First-principles data

TmMgAu2 [No. 225]
functional: r²SCAN
density: 12.32 g/cm³
energy above competing phases: -28 meV/atom
states at Fermi level: 0.44 per eV per atom

SrNiO2 [Cmcm], no spin
functional: r²SCAN
density: 5.35 g/cm³
cohesive energy: 5.11 eV/atom

calcium ferrite-type CaAl2O4 [Pnma]
functional: r²SCAN
density: 3.99 g/cm³
energy above competing phases: 32 meV/atom
cohesive energy: 6.24 eV/atom
measured: CaAl2O4 (monoclinic, P21/c): density 2.95 g/cm³

SrSi4O9 [No. 150]
functional: r²SCAN
density: 3.63 g/cm³
energy above competing phases: 49 meV/atom
cohesive energy: 6.32 eV/atom

YAlTe3 [No. 36]
functional: r2SCAN+rVV10
density: 4.83 g/cm³
energy above competing phases: 23 meV/atom
cohesive energy: 4.20 eV/atom

TiV4WAg2 [P4/nmm]
functional: r²SCAN
density: 8.95 g/cm³
energy above competing phases: 21 meV/atom
cohesive energy: 4.65 eV/atom
states at Fermi level: 0.94 per eV per atom

Er2O2Se [No. 164]
functional: r²SCAN
density: 8.91 g/cm³
energy above competing phases: -87 meV/atom

Fe7Si [No. 200]
functional: r²SCAN
density: 7.37 g/cm³
cohesive energy: 4.71 eV/atom
states at Fermi level: 0.636 per eV per atom
measured: Fe7Si (phase not stated): density 7.49 g/cm³ (initial density of shock-wave samples)

Hg5Cd12SnSe6S12 [No. 8]
functional: r2SCAN+rVV10
density: 5.78 g/cm³
energy above competing phases: 53 meV/atom
cohesive energy: 2.69 eV/atom

Sr3BiVO8 [R3m]
functional: r²SCAN
density: 5.35 g/cm³
cohesive energy: 5.17 eV/atom

BaNi2B2 [No. 139]
functional: PBEsol
density: 6.26 g/cm³
energy above competing phases: 148 meV/atom
states at Fermi level: 0.66 per eV per atom

Ba2LaZr3AsO8 [No. 129]
functional: r²SCAN
density: 6.01 g/cm³
energy above competing phases: 70 meV/atom
cohesive energy: 6.69 eV/atom

AgTaMoS4 [Cmcm]
functional: r2SCAN+rVV10
density: 6.37 g/cm³
energy above competing phases: 15 meV/atom
cohesive energy: 5.19 eV/atom

HgSn3Se7 [R-3]
functional: r2SCAN+rVV10
density: 6.29 g/cm³
energy above competing phases: 18 meV/atom
cohesive energy: 3.12 eV/atom

Ga2S3 [No. 20]
functional: r²SCAN
density: 3.63 g/cm³
energy above competing phases: 18 meV/atom
cohesive energy: 3.68 eV/atom
measured: Ga2S3 (Cc): cohesive energy 3.92 eV per atom (heats of formation); Ga2S3 (α, monoclinic, Cc): density 3.74 g/cm³

Gd3BiO3 [C2/m]
functional: r²SCAN
density: 8.81 g/cm³
energy above competing phases: 8 meV/atom
cohesive energy: 6.23 eV/atom

CsAgZn12Al2 [No. 150]
functional: r2SCAN+rVV10
density: 6.08 g/cm³
cohesive energy: 1.98 eV/atom
states at Fermi level: 0.244 per eV per atom

BaZnOTe [No. 63]
functional: r²SCAN
density: 6.08 g/cm³
energy above competing phases: 92 meV/atom
cohesive energy: 3.94 eV/atom

Al4O [No. 156]
functional: r2SCAN+rVV10
density: 3.01 g/cm³
cohesive energy: 4.56 eV/atom
states at Fermi level: 0.237 per eV per atom

LiPdH2 [I41/amd]
functional: r²SCAN
density: 5.85 g/cm³
energy above competing phases: -47 meV/atom
cohesive energy: 2.98 eV/atom
states at Fermi level: 0.08 per eV per atom

Li5Ta6Se12 [No. 162]
functional: r²SCAN
density: 7.97 g/cm³
energy above competing phases: -3 meV/atom
cohesive energy: 4.88 eV/atom
states at Fermi level: 0.19 per eV per atom

Y3ThN3F2 [No. 160]
functional: r²SCAN
density: 7.15 g/cm³
energy above competing phases: 107 meV/atom
cohesive energy: 6.33 eV/atom
states at Fermi level: 0.17 per eV per atom

Zr3O [No. 12]
functional: r²SCAN
density: 6.71 g/cm³
energy above competing phases: 114 meV/atom
cohesive energy: 6.38 eV/atom
states at Fermi level: 0.68 per eV per atom

Hf12C8As3 [No. 193]
functional: r²SCAN
density: 12.07 g/cm³
energy above competing phases: 32 meV/atom
cohesive energy: 7.45 eV/atom
states at Fermi level: 0.27 per eV per atom

YPd [No. 198]
functional: r²SCAN
density: 7.11 g/cm³
energy above competing phases: 173 meV/atom
cohesive energy: 4.86 eV/atom
states at Fermi level: 0.56 per eV per atom

RaBON [No. 161]
functional: r2SCAN+D4
density: 6.73 g/cm³
energy above competing phases: 1 meV/atom

Bi13Se2 [No. 164]
functional: r2SCAN+rVV10
density: 9.42 g/cm³
cohesive energy: 2.65 eV/atom
states at Fermi level: 0.246 per eV per atom

PdB [No. 63]
functional: r²SCAN
density: 9.32 g/cm³
energy above competing phases: 190 meV/atom
cohesive energy: 5.15 eV/atom
states at Fermi level: 0.36 per eV per atom

Hg4CdTeSe4 [No. 119]
functional: r2SCAN+rVV10
density: 7.52 g/cm³
energy above competing phases: 23 meV/atom
cohesive energy: 2.05 eV/atom
states at Fermi level: 0.01 per eV per atom

Ca3AgZnAl11Te20 [No. 1]
functional: r²SCAN
density: 4.52 g/cm³
cohesive energy: 3.38 eV/atom

W3CoB3 [No. 63]
functional: revTPSS
density: 15.08 g/cm³
states at Fermi level: 0.39 per eV per atom

SrNiO3 [No. 62]
functional: r²SCAN
density: 5.36 g/cm³
energy above competing phases: -76 meV/atom
cohesive energy: 4.95 eV/atom